| Formula | Space group | Case | Theory | Remark | N(E) within ~0.4 eV of E$_{F}$ [states/eV per atom] |
|---|---|---|---|---|---|
| Ba2AuSb | P4/mmm | neutral Au vacancy, 32-atom cell | optB88-vdW | - | 0.386 |
| InSbO2 | R-3m | - | PBEsol | doubtful | 0.174 |
| HgGeTe | P3m1 | Ga substituting for Hg, 11.1% Ga | r²SCAN+rVV10 | - | 0.263 |
| monoclinic SnTiZr$_{2}$Te$_{8}$ | #10 | Se-for-Te substitution (next to 1 Sn, 1 Ti and 1 Zr), 1 of 16 replaced | HSE06+D3(BJ) | - | 0.295 |
| tetragonal VNb$_{7}$ | #139 | - | r²SCAN+rVV10 | - | 1.404 |
| monoclinic TaCaBa$_{2}$O$_{6}$ | #12 | K-for-Ca substitution, 1 of 4 replaced | r2SCAN | - | 0.951 |
| HfRhAs | Pnma | Si substituting for As, 1 in 8 | PBEsol | - | 0.357 |
| Hf2V3Co | R-3m | neutral B interstitial, 24-atom cell | rev-vdW-DF2 | - | 1.006 |